Calculated properties

Crystal; Symmetry; Case; Functional; Remark; Result
monoclinic HfIn₂Cl₂Br₄; C2/m, no. 12; -; PBEsol; -; volume 29.6 Å³/atom
AuNiSb; F-43m; (110) surface, 6.4 Å film; MS-B86bl; doubtful: it includes the strain energy of another functional's geometry; surface energy 0.91 J/m2